Computed values

According to PBE, a sheet of WMoS4 has an electron affinity χ of 4.1 eV. According to HSE06, a sheet of BN (+3% biaxial strain in its plane) has an electron affinity χ of 1.0 eV. At the revPBE+D3(BJ) level, a sheet of Bi2Se3 shows an electron affinity χ of 4.3 eV. At the HSE06 level, a sheet of BiSbTe3 (remark: doubtful) shows an electron affinity χ of 4.2 eV.